Simulation summary

rhombohedral Li₄Pd₂Sn in R3̄m; r2SCAN+rVV10; cell volume per atom 15.6 A^3/atom